According to rev-vdW-DF2, SiH2Cl2 adsorbed on Co/Si-terminated CoSi2(110) (remark: some starts fell apart, so it may be short-lived) has a shortest Cl-Co distance (adsorbate Cl, surface Co) of 2.52 angstrom, a length of the longest Cl-Si bond within the adsorbed species of 2.10 angstrom and an intramolecular Si–H bond length of the adsorbed species of 1.48 angstrom.

At the r2SCAN+rVV10 level, TiCl4 on an otherwise clean Co(0001) surface (1.19 intact molecules per nm²) shows a shortest adsorbate–surface Cl–Co distance of 2.42 angstrom, a shortest adsorbate–surface Ti–Co distance of 2.13 angstrom and a largest change in Ti–Cl bond distance upon adsorption of 0.340 angstrom.